Simulation summary

crystal & symmetry & system & method & remark & result & observed \\
\hline
CsKCd$_{2}$P$_{2}$ & P$\bar{3}$m1 & - & PBEsol & - & bulk modulus 33 GPa & - \\
RaSnCl3F3 & P1 & - & r2SCAN+SOC & doubtful: the cell and its end members may not have kept one structure & energy of mixing from RaSnF6 and RaSnCl6 in the R-3 structure 27.29 meV/atom & - \\
B$_{2}$NP & P$\bar{4}$m2 & biaxial ε$_{∥}$ = +1%, (001) plane & B3LYP & - & computed band gap 2.18 eV & - \\
SrCaF$_{4}$ & R$\bar{3}$m & - & PBEsol+D3 & - & volume 14.5 Å³/atom & - \\
HfAuAl & P6$_{3}$/mmc & - & PET-OMat-S (machine-learned potential) & without LO-TO splitting & highest zone-center phonon 305 cm-1 & - \\
Cs$_{2}$KRbPt$_{2}$C$_{4}$ & Cm & biaxial ε$_{∥}$ = -3%, (010) plane & PET-OMat-S (machine-learned potential) & without LO-TO splitting & highest zone-center phonon 1905 cm-1 & - \\
RuPdGa$_{2}$ & Fm$\bar{3}$m & - & r2SCAN & - & formation energy -0.45 eV/atom & - \\
HfTaTi$_{2}$N$_{4}$ & Pmmm & - & PET-MAD-S 1.6 (machine-learned potential) & - & lowest optical phonon at the zone centre (negative if imaginary) -148.9 cm⁻¹ & - \\
Nb$_{4}$Te$_{5}$S$_{3}$ & Cm & - & rSCAN & doubtful: it includes the strain energy of another functional's geometry & energy of mixing from NbTe2 and NbS2 in the P-3m1 structure 1.944 meV/atom & - \\
W$_{5}$Nb$_{3}$ & P$\bar{4}$m2 & at the lattice parameters of W$_{5}$Mo$_{3}$ & r2SCAN & - & computed band gap 0.00 eV & - \\
Rb$_{2}$AgAlCl$_{6}$ & Fm$\bar{3}$m & - & PBEsol & - & static dielectric constant 10.2 & - \\
CuInS2 & Pmn21 & - & r2SCAN-L & - & computed band gap 0.00 eV & CuInS2 (chalcopyrite): band gap = 1.5 eV (direct, rounded value) \\